HSEsol run on As2TiW in Imm2, orthorhombic, -1% biaxial strain in the (010) plane (remark: doubtful: the step to a band edge, which was taken from another method's bands, may not hold here) finished: calculated electronic band gap = 0.0 eV
DFT (r2SCAN) run on GaN2Y in Pmc2_1, orthorhombic finished: calculated electronic band gap = 1.6 eV
hybrid DFT (HSE06) run on HfO4Sn in Cmmm, orthorhombic, +3% biaxial strain in the (001) plane finished: calculated electronic band gap = 3.6 eV
HSE03 run on MoS4Se2W2, isolated sheet, +3% biaxial strain in its plane finished: calculated electronic band gap = 1.6 eV
PBE+D3(BJ) run on S5Se3W4 in P3m1, trigonal, -1% biaxial strain in the (0001) plane finished: calculated electronic band gap = 0.8 eV
PBEsol0 run on CaCl2O2Ti in Pmm2, orthorhombic finished: calculated electronic band gap = 3.4 eV
DFT (PBEsol) run on AlIn2N3 in Cmc2_1, orthorhombic finished: calculated electronic band gap = 0.9 eV
hybrid DFT (HSE06) run on SnZnO2 in P21/m finished: calculated electronic band gap = 2.1 eV
hybrid DFT (HSE06) run on Ga3Al2As5 in R3m finished: calculated electronic band gap = 1.8 eV; vs experiment: Al0.40Ga0.60As (alloy, F-43m): band gap 1.92 eV (film, 296 K, band-edge photoluminescence peak energy, composition by AES)
DFT (PBEsol) run on NiPt6Ge in P4/mmm finished: calculated electronic band gap = 0.0 eV
DFT (PBE) run on hexagonal CrSi2 finished: calculated electronic band gap = 0.4 eV; vs experiment: band gap 0.35 eV (C40 hexagonal, indirect)
DFT-LDA run on Se4SnTi, isolated sheet, -0.75% biaxial strain in its plane finished: calculated electronic band gap = 0.0 eV